Task: estimate the r2SCAN result for ScAlB2O6 (C2/c).
Answer: ρ 3.90 g cm⁻³, energy relative to competing phases 4 meV per atom and cohesive energy of the solid 6.82 eV atom⁻¹

Q: What does r2SCAN give for K2BiFeO6 (#225)?
A: The ρ is 5.74 g cm⁻³, the cohesive energy of the solid is 3.78 eV atom⁻¹ and the density of states at the Fermi level is 0.329 per eV per atom.